First-principles data

PBEsol ΔSCF on r2SCAN+rVV10 geometries gives a surface Cu atom (bonded to 9 Cu, and to C of the adsorbate; 0.1 Å above the adsorbate-free surface's top heavy atom; one of 2 alike) beside intact adsorbed CF2 on bare Cu(111) (coverage 1.14 per nm²) (remark: its lab check passed, but had no case like this) a BE(Cu 2p3/2) relative to the Fermi edge with single-line experimental calibration of 932.98 eV and an EB(Cu 2p3/2) − EB(substrate Cu 2p3/2) of 0.17 eV.